[r²SCAN+rVV10] amorphous Si4O5N2, reaction Si-N + H2O → Si-OH + H-N of one molecule with one Si-N bond, at one 1.76 Å bond picked as typical, with the attacked Si bonded to 3 O and 1 N, and the leaving N to 3 Si at angles of 111° and 119° to the bond (remark: a learned potential made the glass): calculated gap of the cell at Γ (before the molecule comes) = 3.99 eV, calculated gap of the cell at Γ (with the molecule beside it, before it reacts) = 4.00 eV, calculated gap of the cell at Γ (in the product) = 3.94 eV
[one-shot HSE06 on r²SCAN+rVV10 orbitals and geometries] substrate-free HfO2 film 4 cation layers thick, cut parallel to the (110) plane of the non-polar Pbcn crystal, indexed on a 4.9 × 5.7 × 5.2 Å cell, with 3 H2O taken up on each face per 39 Å² cell (remark: not checked against measurements; some molecules are loosely bound and turn easily; sensitive to the arrangement of H): change in ionisation energy from the bare film (from the bulk band edge, mean of both faces) = 0.38 eV